DFT results

When a Mo atom (in ClMoO2; bonded to 2 O and Cl, and to 3 O of the surface) of the adsorbed product of the step O-H* + MoO2Cl2 → O-MoO2Cl* + HCl on hydroxylated (001) face of monoclinic-phase HfO₂ bearing 7.6 bridging OH groups per square nanometer (areal coverage of 0.95 per square nanometer) is calculated with r2SCAN ΔSCF on r2SCAN+rVV10 geometries (remark: its lab check passed, but had no case like this; its calibration, in a metal, may not carry over; the product may have lower forms; less sure, as electrons probably drifted into a level that the hole pulls down; functionals disagree widely; less sure for a transition metal in a compound), the BE(Mo 3d5/2) relative to E_vac of the surface prior to adsorption (single-line experimental calibration) is 237.58 eV. When the elementary step cyclo[C(CHCH₂)CHCHCHCH]* → cyclo[C(CHCH)CHCHCHCH]* + H* on the Mo(110) surface is calculated with optB88-vdW//rev-vdW-DF2 (remark: the same calculation in rev-vdW-DF2 missed its lab check), the intrinsic activation energy of the surface step, from the adsorbed reactant is 0.79 eV. We ran HSE06-D3(BJ)//r2SCAN+rVV10 on the etch step (*Si)3Si• + HCl(g) → (*Si)3SiCl + H(g) (the dangling bond taking Cl from HCl) on slab of Si(111) whose top-layer atoms are each capped with one H (supercell cross-section 1.15 nm²) (remark: its k-points omit Γ, so the gap may be too wide) and found that its slab LUMO energy vs. vacuum after reaction, with any gas-phase product removed is -3.65 eV. When the band of the bend of NH bonded to two Si (the highest in wavenumber of 4 such; one mode per cell) at the reacting site after the step N-HfCl3* + NH3 → N-HfCl2(NH2)* + HCl (earlier: HfCl4 binds at N-H and loses Cl as HCl) on β-Si₃N₄(0001) with surface densities of 6.0 nm⁻² for NH₂ and 6.0 nm⁻² for NH (supercell cross-section 1.5 nm²) is calculated with r2SCAN+rVV10 (remark: such values missed their lab check in r2SCAN+rVV10; the product may have lower forms), the harmonic vibrational frequency is 1282 cm⁻¹ and the harmonic band position after H → D exchange is 1025 cm⁻¹. When the gas-phase ion-pair formation e⁻ + SiOCl → SiCl⁺ + O⁻ + e⁻ is calculated with r2SCAN-D4//ωB97X-D3(BJ) (remark: not checked against measurements), the thermochemical threshold Eth(0 K) is 11.81 eV. We ran r²SCAN on aluminium arsenide (F4̄3m, #216) ((111)[112̄] shear loading, all other σij = 0) and found that its change in volume when sheared to 42% strain is -6.5 %, its change in volume when sheared to 45.5% strain is -7.7 % and its change in volume when sheared to 49% strain is -9.0 %. We ran transition-state theory on r2SCAN+rVV10 on acetic acid adsorbed on methyl-functionalized amorphous SiO₂ (model of SiOCH) with 2.8 Si-CH₃/nm² and 1.4 OH/nm² (simulation cell cross-section 1.45 nm²) (remark: not checked against measurements; a lower, reacted state exists; one patch of a glass that a learned potential made; the slab may have a lower form) and found that its Arrhenius desorption activation energy of the intact molecule at 250 °C is 0.74 eV, its base-10 logarithm of the Arrhenius A factor for non-dissociative desorption in s⁻¹ at 250 °C is 17.1, its log10 of the rate constant for non-dissociative desorption in s⁻¹ at 150 °C is 8.2, its log10 of the rate constant for non-dissociative desorption in s⁻¹ at 250 °C is 9.9, its log10 of the rate constant for non-dissociative desorption in s⁻¹ at 350 °C is 11.1 and its log10 of the rate constant for non-dissociative desorption in s⁻¹ at 450 °C is 11.9. We ran r2SCAN+rVV10 on atomic F/TiN(100), clean surface (surface concentration 0.86E14 cm-2) (remark: this method missed its lab check) and found that its adsorption energy E_ads (negative = exothermic) is -5.56 eV and its adsorption energy relative to ½ F₂ is -4.69 eV.